According to r2SCAN, α-ThSi2-type AmSi2 has a calculated Eg^SOC of 0.00 eV.